r2SCAN+rVV10 predicts that MoCl5 adsorbed on a full inhibitor layer of hexafluoroacetylacetone (enol) (bound by Hhfac + OH* → C5HO2F6* + H2O; 2.7 per nm²) on amorphous Al2O3 with 7.2 OH per 100 Å² of surface (1.11 nm² of surface per supercell) (remark: not checked against measurements; one patch of a glass that a learned potential made; the slab has a lower form) has a non-dissociative adsorption energy (negative if bound) of -0.50 eV.
r2SCAN+rVV10 predicts that a Si atom (in C5H16NSi2; bonded to N and 2 C, and to Ru of the surface) of reacted SiMe3(NHSiMe3) (split into C5H16NSi2 (on Ru) and CH3 (on Ru)) on clean Ru(0001) (adsorption density 0.99 nm⁻²) (remark: other products may be lower) has a Si–N bond length of 1.81 Å, a minimum bond distance r_min(Si–C) of 1.89 Å, a maximum bond distance r_max(Si–C) of 1.90 Å, a distance from adsorbate Si to the bonded surface Ru atom of 2.44 Å and a height h above the top non-H atom of the adsorbate-free slab of 2.3 Å.
transition-state theory on optB88-vdW//r2SCAN+rVV10 predicts that the reaction Si-H* + GeCl4 → Si-GeCl3* + HCl on 2×1-reconstructed Si(100) with both atoms of each dimer terminated by one H apiece (1.18 nm² periodic slab, gas held at 10 Pa) (remark: r2SCAN+rVV10 missed its lab check on sticking probabilities; other bonds change too; with estimated vibrations) has a log10(k/s⁻¹) from the adsorbed state at 250 °C of -0.6.
DD-PBE0 on HSE06 geometries gives a nearest-neighbor N_O–Al_Hf pair in m-hafnium(IV) oxide (charge +1, spin 1/2, on the O site with 3 Hf at a mean 2.08 Å, about C1 symmetry, nucleus: Hf with 7 O at 2.03 to 2.27 Å, 4.38 Å from the atom with the most spin) (remark: this charge is never the stable one) a ∫(ρ↑ − ρ↓) dV over the atom's Voronoi cell of 0.002 electrons.
LAK gives ScPtIn in P-62m (r2SCAN lattice parameters and atomic positions) a ρλ along the a axis at constant λ of 21.0 ×10⁻¹⁶ Ω m², a resistivity–mean free path product for transport along c, constant-λ approximation of 9.49 ×10⁻¹⁶ Ω m² and a ρλ product (constant mean free path, from the direction-averaged conductivity) of 15.0 ×10⁻¹⁶ Ω m².
HSE06 hybrid DFT predicts that a nearest-neighbor v_O–v_Mg pair in B1 magnesium monoxide (most favourable atomic arrangement for each defect charge) (remark: not checked against measurements) has a charge-state -1 relaxation volume, Fermi level pinned to the valence band edge of 3.5 Å^3 and a relaxation volume ΔV_rel of the -1 charge state, Fermi energy at the conduction band edge of -6.9 Å^3.
rev-vdW-DF2 predicts that Sc(C2H5)Br2 on Al/Sc-terminated Al3Sc(111) has a q_ads (Bader) of -0.49 e, a work function change upon adsorption at one adsorbate per 1.16 nm² of -0.08 eV and a highest harmonic wavenumber of the adsorbate of 2997 1/cm.
rev-vdW-DF2 predicts that Cl in place of one Si atom in the top plane of the Si-terminated tetragonal MoSi2(112) surface (Cl relaxes off the site) (remark: this method missed its lab check on pure metals) has a formation energy of substitutional Cl on the Si site relative to HCl(g) − 1/2 H2(g) and Si(s) of -0.28 eV and an E_segr from a like site at 4.4 Å depth to this site (negative if exothermic) of -3.80 eV.
r2SCAN meta-GGA gives an In atom (bonded to 6 O; 3.60 Å from the defect) at interstitial H (charge +1; as a hydroxyl; nearest metals In at 2.6 Å, In at 2.6 Å, In at 2.8 Å, In at 2.8 Å and In at 3.5 Å) in amorphous In2O3 (remark: such values missed their lab check, which had only other elements; a learned potential made the glass; the sign means little, as η is near 1) a ¹¹⁵In quadrupolar coupling constant C_Q of -156 MHz and an EFG asymmetry parameter η of 0.93.
RPBE on rescaled r2SCAN geometries predicts that a freestanding 2.28 nm (111) film of molybdenum (Mo) in Im-3m (25 monolayers, 300 K, transport along [1-21]) (remark: not checked against measurements) has a ballistic conductance per width G/W at -0.2 eV relative to the Fermi level of 16.4 G₀/nm, a ballistic conductance per width G/W at -0.1 eV relative to the Fermi level of 14.8 G₀/nm, a ballistic conductance per width G/W at +0.1 eV relative to the Fermi level of 14.9 G₀/nm and a ballistic conductance per width G/W at +0.2 eV relative to the Fermi level of 14.6 G₀/nm.
PBE0-D3(BJ) on r2SCAN+rVV10 geometries gives one CH4 molecule in non-crystalline SiO2 of normal mass density from a bond-switching simulation (guest in the most stable position of one cell, its centre 3.07 Å from the nearest atom of the empty glass, nearest guest–host pair H–O at 2.56 Å) (remark: not checked against measurements; the glass is a bond-switching model) an incorporation energy relative to the isolated gas species (negative if bound) of -0.29 eV.
optB88-vdW//rev-vdW-DF2 predicts that the reaction SiC* → C* + Si* on Ir(111) (remark: not checked against measurements) has a Δ_rE for separately adsorbed species of -0.56 eV.
TASK predicts that vacant O site near the boundary between non-crystalline Al2O3 and non-crystalline In3GaZn2O8 (within a-Al2O3, 5.2 Å beyond interface 2, first shell of 3 Al) (remark: one site in one model; one charge is only metastable; the glass itself may hold the carrier; the same calculation in HSE06 missed its lab check) has a (+1/0) charge transition level above the a-In3GaZn2O8 VBM of 2.54 eV.
LAK + Boltzmann transport with a constant relaxation time predicts that LaPdSn2 in Cmcm (relaxed using the r2SCAN functional, a the shortest axis and b the longest) (remark: the same calculation in r2SCAN missed its lab check on Hall coefficients for a constant mean free path; a component's sign depends on the scattering that is assumed; so anisotropic that a polycrystal's value can lie far from the mean) has a low-field ordinary Hall constant at 295 K for a field applied along the a direction (positive if hole-like) of 7.52 ×10⁻¹⁰ m³/C, a low-field Hall coefficient R_0 for H ∥ b at T = 295 K of 0.555 ×10⁻¹⁰ m³/C, an ordinary part of the weak-field Hall coefficient at 295 K for H//c (R_H < 0 if electron-like) of 0.589 ×10⁻¹⁰ m³/C and an orientationally averaged weak-field ordinary Hall coefficient at 295 K of 2.89 ×10⁻¹⁰ m³/C.
r2SCAN meta-GGA gives a Ga atom (bonded to 4 O; 3.43 Å from the defect) at interstitial H (charge -1; as a hydroxyl; nearest metals Zn at 2.2 Å, Zn at 2.4 Å, In at 2.8 Å, Ga at 2.9 Å and Zn at 3.1 Å) in amorphous InGaZnO4 (remark: not checked against measurements; a learned potential made the glass; metals trap two of the electrons, and in HSE06 such forms are almost never as stable as charge +1; includes a lasting rearrangement of the glass; without the cell's charged background, about 0.2 eV higher per unit of positive charge; with the core hole its sign may differ) an initial-state Ga 1s core-level binding energy shift relative to the Ga average in the defect-free film of 0.34 eV and an initial-state Ga 1s core-level binding energy shift relative to the same atom in the defect-free structure of 0.26 eV.
LC-ωPBE-D3(BJ)/SMD//B3LYP-D4 gives the SiF3-N(SiH3)2 + H2O reaction in aqueous solution (H2PO4⁻-assisted Si–N cleavage, silicon nitride cluster model) (3 additional explicit H₂O, etchant at 1 mol L⁻¹, associative reaction path) (remark: this method missed its lab check) a ΔG(separated reactants → reactant complex) at 25 °C of 29.5 kJ/mol, a Gibbs free energy difference ΔG at 25 °C of transition state 1 (Si-O formation accompanied by H transfer) with respect to the sum of the isolated reactants of 34.7 kJ/mol, a G_rel of the 1st intermediate (adduct, T = 25 °C, referenced to separated reactants) of -24.3 kJ/mol, a G(TS2) − ΣG(isolated reactants) for the Si–O bond-forming step at 25 °C of 5.5 kJ/mol, a free energy of intermediate 2 (an adduct) with respect to the isolated reactants at 25 °C of -14.9 kJ/mol and a Gibbs energy of the third activated complex (breaking of the Si-O bond and transfer of H) minus that of the separated reactants at 25 °C of 20.7 kJ/mol.
ωB97M-V//ωB97X-D3(BJ) predicts that the gas-phase electron–HfF3Cl collision process yielding the HfF2Cl⁺ fragment ion, a neutral F atom and 2 free electrons (remark: not checked against measurements) has a thermodynamic threshold energy at 0 K of 14.84 eV.
r2SCAN meta-GGA gives a Fe_Si center in disilicon dinitride oxide (Si2ON2) in Cmc21 a shortest Fe–O bond length, q = 0 of 1.78 Å, a displacement of Fe from the lattice site in charge state 0 of 0.11 Å, a shortest Fe–O bond length, q = -1 of 1.83 Å, a displacement of Fe from the lattice site in charge state -1 of 0.08 Å, a shortest Fe–O bond length, q = -2 of 1.87 Å and a displacement of Fe from the lattice site in charge state -2 of 0.16 Å.
LAK gives the H_O substitutional defect in the TaN(001)/m-HfO2(001)/TaN(001) heterostructure (2.3 Å from the outermost atomic plane of the electrode at interface 1, coordinated by 2 Hf and 1 Ta, 7.5×10¹³ cm⁻²) (remark: one site in one model; the defect moves or rebonds away from this site; unstable Bader basins) a Bader electrons gained by the electrode from the defect of 0.79 and a Bader charge of the H atom of -0.64 e.
transition-state theory on optB88-vdW//r2SCAN+rVV10 gives the reaction HfCp(NMe2)3 → C11H22HfN3* + H* (by C-H scission; HfCp(NMe2)3 = (cyclopentadienyl)tris(dimethylamido)hafnium) at a full inhibitor layer of 1-hexyne (bound by BuCCH → C6H9* + ½ H2; 6.1 per nm²), less one molecule per cell, on clean Cu(111) (1.48 nm² periodic slab, gas held at 10 Pa) (remark: not checked against measurements; a surface atom is drawn up, over an unknown barrier; from a constrained structure, not a true saddle; the final products' energy is unknown; with estimated vibrations) a log10 of the net rate per site in s⁻¹ at 150 °C, ignoring competing reactions of -28.9, a log10 of the net rate per site in s⁻¹ at 250 °C, ignoring competing reactions of -23.9 and a log10 of the net rate per site in s⁻¹ at 350 °C, ignoring competing reactions of -20.5.
scalar-relativistic CCSD(T) gives an isolated neutral Na–Au atom pair (zero of energy at infinitely separated atoms, lowest electronic state obtained) (remark: not checked against measurements) a potential energy of interaction with the atoms 2 Å apart of -0.907 eV and a potential energy of interaction with the atoms 2.2 Å apart of -1.999 eV.
r2SCAN meta-GGA gives monoclinic (P21/c) Hf0.5Zr0.5O2 with Al on 12.5% of the cation sites and compensating vacancies on 3.12% of the O sites (stress-free, one quasi-random Hf14Zr14Al4O62 cell) (remark: not checked against measurements) an average ion-clamped dielectric constant ε_∞ of 4.51.
r2SCAN meta-GGA predicts that P on Se's site next to a vacancy of Se in 2H-WSe2 in P63/mmc (2H polytype, at the measured lattice, charge 0, C3v symmetry) has an average distance between the defect P atom and 3 neighboring W atoms of 2.351 Å and a total magnetic moment (spin contribution) of 1 μ_B.
r2SCAN meta-GGA predicts that WCoP in Pnma (r2SCAN cell and atomic positions, with c > a > b) has an average Fermi velocity of 3.08 ×10⁵ m/s.